{"formula": "amorphous InGaZnO4 cooled from the melt at 3 K/ps", "case": "Ga atom (with a share of the trapped electrons; neighbours O at 1.86, 1.91 and 1.93 Å; nearest metal Zn at 2.54 Å; 1.45 Å from the defect) at an O vacancy (charge 0; the missing O was bonded to 1 In, 1 Ga and 2 Zn; nearest metals Ga at 1.5 Å, Zn at 1.5 Å, In at 2.2 Å, Zn at 2.5 Å and Zn at 3.6 Å)", "xc": "HSE06 on r2SCAN geometries", "remark": "such values missed their lab check; a learned potential made the glass; the sign means little, as η is near 1", "⁷¹Ga quadrupolar coupling constant C_Q [MHz]": -22.2, "asymmetry parameter of the nuclear quadrupole interaction": 0.92}